{"formula": "alpha-quartz silica", "sg": "P3221, #154", "case": "(B_Si + Ge_Si) complex, μ_tot(q = +1) = 2 μB, μ_tot(q = 0) = 1 μB, q = 0 in a metastable atomic configuration", "xc": "HSE06 hybrid DFT", "remark": "such energies were too low in their lab check", "vertical emission energy for radiative electron capture at charge state +1 [eV]": 6.14, "vertical hole photoionization energy of the defect in charge state +1 [eV]": 1.69}
{"formula": "a-In–Ga–Zn–O with cation ratio In:Ga:Zn = 2:1:1", "case": "O atom (neighbours Ga at 1.83 Å (which has 4 O), Zn at 1.93 Å (5 O), In at 2.25 Å (6 O)), pristine, quenched model 8", "xc": "r2SCAN ΔSCF", "remark": "not checked against measurements; a learned potential made the glass", "O 1s BE shift vs. mean O BE of the defect-free film [eV]": -0.30}
{"formula": "clean nickel (111) surface", "case": "ordered monolayer of the alcohol C10H5F17O (R-OH → RO* + ½ H2, R = 1H,1H,2H,2H-perfluorodecyl), 2.4 molecules/nm², 1 per cell", "xc": "optB88-vdW on rev-vdW-DF2 geometries", "remark": "this kind of calculation missed its lab check; such changes were mostly too negative; noisy by about 0.05 eV", "ΔΦ [eV]": -0.74}
{"formula": "activated complex through which PtF6 and SiH2I2 exchange ligands in the gas phase to form PtF5I and SiH2FI", "case": "triplet-state reaction, step 2 out of 2", "xc": "ωB97X-D3(BJ)", "imaginary frequency magnitude [cm^-1]": 117, "F···I separation in the additional bonding contact between the reactants [Å]": 2.34, "F-I Mayer bond order (extra bond between the reactants)": 0.36, "Hirshfeld partial charge summed over the first reactant's atoms [e]": -0.59, "excess of spin-up over spin-down electrons on the first reactant's atoms": 0.61}
{"formula": "H transfer to the surface (SiH3N(CH3)2* → SiH2N(CH3)2* + H*) on the Si-terminated (112) slab of tetragonal MoSi2 with a preadsorbed I layer of 5.6 atoms nm⁻²", "case": "surface cell area 1.24 nm²", "xc": "harmonic transition-state theory on rev-vdW-DF2", "remark": "this method missed its lab check on clean surfaces' barriers; the surface itself rearranges; the layer rearranges into a higher form than its reference, and a lower one may exist; the search may have missed a lower arrangement of the layer; any barrier to entering the layer is left out; may be too fast, as any rise to the separated fragments isn't counted", "log10 of the probability of reaction per impinging gas molecule at 300 °C, provided the layer does not block it": -7.8}
{"formula": "homogeneous gas-phase protolytic reaction between TaH2Br3 and H2 producing TaH3Br2 and HBr", "xc": "transition-state theory with Eckart tunneling on PW6B95-D3(BJ)//ωB97X-D3(BJ)", "remark": "the same calculation in ωB97M-V missed its lab check on rates", "log10(k_∞/cm³ molecule⁻¹ s⁻¹) at 100 °C": -31.3, "log10(k_∞/cm³ molecule⁻¹ s⁻¹) at 200 °C": -27.0, "log10(k_∞/cm³ molecule⁻¹ s⁻¹) at 300 °C": -24.3, "log10(k_∞/cm³ molecule⁻¹ s⁻¹) at 400 °C": -22.3}
{"formula": "Mn substituting for Si at the Σ9 (221)[1-10] symmetric tilt grain boundary in fluorite CoSi2", "case": "2.36 solute atoms per nm²", "xc": "r2SCAN meta-GGA", "shortest Mn–Si interatomic distance [Å]": 2.44, "shortest Mn–Co interatomic distance [Å]": 2.51, "Q_Bader of solute Mn [e]": 0.54, "extra boundary-normal displacement of the grains compared with the clean boundary (positive = expansion) [Å]": -0.08, "Mn solute magnetic moment [Bohr magnetons]": 2.72}
{"formula": "amorphous oxide of In and Ga in the atomic ratio 1:1", "case": "O atom (bonded to 4 In at 2.12 to 2.33 Å), pristine, quenched model 6", "xc": "r2SCAN with semicore states", "remark": "such values missed their lab check; a learned potential made the glass", "nuclear quadrupole coupling constant C_Q of ¹⁷O [MHz]": 0.60}
{"formula": "gas-phase dissociative electron attachment e⁻ + Nb(O)H(OiPr)2 → NbH(OiPr)2 + O⁻", "xc": "PBE0-D3(BJ)//ωB97X-D3(BJ)", "remark": "not checked against measurements", "thermochemical reaction threshold ΔE(0 K) [eV]": 6.06}
{"formula": "a-In–Ga–Zn–O with cation ratio In:Ga:Zn = 10:1:1", "case": "In atom (bonded to 5 O; 2.55 Å from the defect) (the lower in coupling of 2 such) at interstitial H (charge +1; as a hydroxyl; nearest metals In at 2.5 Å, In at 2.6 Å, In at 2.6 Å, In at 2.7 Å and In at 3.2 Å)", "xc": "LAK on r2SCAN geometries", "remark": "such values missed their lab check, which had only other elements; a learned potential made the glass", "¹¹⁵In quadrupolar coupling constant C_Q [MHz]": -277}
{"formula": "ZnO (zinc oxide)", "case": "Cu_Zn, total magnetization (μB): 2 for q = +1, 1 for q = 0", "xc": "HSE06 hybrid DFT", "remark": "from an extrapolated curve; such values missed their lab check", "Franck–Condon relaxation energy in charge state +1 after a vertical transition from charge state 0 [eV]": 0.58, "dimensionless Huang–Rhys coupling constant S for the defect relaxing in charge state +1 from its charge 0 geometry": 14}
{"formula": "amorphous oxide of In and Ga in the atomic ratio 1:2", "case": "O atom (bonded to 1 In and 2 Ga; 3.51 Å from the defect) at an O vacancy holding one H (charge +1; as H on metal; the missing O was bonded to 1 In and 2 Ga; nearest metals Ga at 1.7 Å, In at 2.0 Å, Ga at 2.6 Å, Ga at 3.3 Å and In at 3.4 Å)", "xc": "HSE06 on r2SCAN geometries", "remark": "such values missed their lab check; a learned potential made the glass", "nuclear quadrupole coupling constant C_Q of ¹⁷O [MHz]": 5.52}